Calculated properties

formula; symmetry; system; theory; remark; electron barrier height Φ_e from cubic SiC calculated with HSE06 [eV]
gamma-dicalcium silicate (010); Pnma; against: SiC; band alignment (HSE06, as a correction to r²SCAN); about 0.4 eV less on a face of like energy; 4.34